First-principles data

* Ni3BeB (Im-3): DFT-r2SCAN net magnetization 0.00 μB per atom
* ThCr2Si2-type Ni₂LaAs₂, (103) facet: DFT-r2SCAN r2SCAN-calculated hydrogen adsorption energy ΔE_H 0.23 eV, r2SCAN-calculated sulfur adsorption energy ΔE_S -1.11 eV, difference in adsorption energies (H minus S) at the r²SCAN level 1.34 eV